Calculations on Ca1 F6 Na1 Sc1 (space group #143) with PBEsol (remark: without LO-TO splitting) yield a highest optical phonon frequency at Γ of 443 1/cm.